Computed values

Q: What does r2SCAN meta-GGA give for Na2ZnGe (sodium zinc germanide) in Cmcm, orthorhombic?
A: The formation energy is -0.21 eV/atom.

Task: estimate the r2SCAN meta-GGA result for Ti2ON in P4/mmm, tetragonal.
Answer: formation energy -2.25 eV/atom